Computed values

Q: What does PET-MAD-S 1.6+D3(BJ) (machine-learned potential) give for Rb4TiPtCl12 in #164?
A: The elastic stiffness coefficient c44 is 3.35 GPa and the νH is 0.301.

Task: estimate the MACE-MPA-0 (machine-learned potential) result for In3Al3N4As2 in #156.
Answer: elastic stiffness coefficient c44 39.43 GPa, νH 0.331, empirical Vickers hardness estimate 5.786 GPa, longitudinal wave speed cL in a polycrystal 5.462 km/s, transverse sound velocity vt of the polycrystalline aggregate 2.747 km/s and Debye temperature (elastic) 355.3 K

Q: What does PET-OMat-S (machine-learned potential) give for ScTaPd6 in #123?
A: The elastic stiffness coefficient c44 is 101.7 GPa.

Task: estimate the Stillinger-Weber (force field) result for CdZn3S4 in #156.
Answer: elastic stiffness coefficient c44 25.83 GPa